Calculated properties

Calculations on MgSnSe2 [P-6m2, No. 187] with DFT-r2SCAN (remark: doubtful) yield a density of states within about 0.2 eV of the Fermi level of 0.058 states/eV per atom.
Calculations on WMoCo6 [P-6m2] (+1.6% biaxial strain in the (11-20) plane) with DFT-PBE yield a lattice constant a of 5.151 Å, a lattice constant c of 4.153 Å, a density of 11.17 g/cm³, a mean distance to the nearest neighbour of 2.489 Å, a shortest distance from Co to its first shell of neighbours of 2.457 Å and a longest distance from Co to its first shell of neighbours of 2.654 Å.
Calculations on Ga6Zr2C [Fm-3m, No. 225] with PET-OMat-S (machine-learned potential) yield an elastic constant C11 of 87.40 GPa, an elastic constant C12 of 91.60 GPa and an elastic constant C44 of -125.0 GPa.
With DFT (LDA), we obtain for In4TeSeS2 [Pm, No. 6] a formation energy of -0.49 eV/atom.
Calculations on titanium monosilicide (TiSi) [Cmmm, No. 65] with PET-OMat-S (machine-learned potential) (remark: without LO-TO splitting) yield a highest zone-center phonon frequency of 368 cm-1.
With DFT-PBE, we obtain for TiSnSr2O6 [Pmm2, No. 25] a mean electron effective mass of 1.04 m_e.
With PET-OMat-S (machine-learned potential), we obtain for AlB5P6 [Cm] (-1.6% uniaxial strain along [100]) an energy relative to the unstrained cell of 2.832 meV/atom and a uniaxial stress, positive in tension of -4.300 GPa.
With DFT-r2SCAN, we obtain for W2CO [P-6m2, No. 187] (remark: doubtful: it includes the strain energy of another functional's geometry) a formation energy of -0.33 eV/atom.